Simulation summary

We ran RPBE//r²SCAN+rVV10 on the etch step (*O)3SnF + HF(g) → (*O)2SnF2···*OH (HF adding across the Sn-O back bond; Sn in place of the reacting Si atom) on α-cristobalite SiO2(101) with 4.9 single silanols per nm² (1.63 nm² cell) (remark: r2SCAN+rVV10 missed its lab check on barriers; a lower adsorbed state, with the proton already passed, may exist) and found that its forward barrier from the adsorbed state is 0.17 eV.
We ran r²SCAN+rVV10 on the etch step (*Ge)(*Si)(*SiF)SiF + HF(g) → (*Ge)(*SiF)SiF2 + *SiH (HF breaking the Si-Si back bond; Ge in place of one of the site's Si neighbours) on silicon (100) surface in the 2×1 reconstruction with one fluorine atom at each end of every dimer (1.18 nm² cell) (remark: this method missed its lab check on barriers) and found that its forward barrier from the adsorbed state is 1.55 eV, its TS energy relative to isolated reactants is 1.12 eV and its reverse activation energy is 1.96 eV.